First-principles data

| formula | method | lattice constant a [Å] | lattice constant c [Å] | lab value |
|---|---|---|---|---|
| D022 vanadium trialuminide | r2SCAN | 3.742 | 8.234 | a = 3.78, c = 8.322 Å (tetragonal) |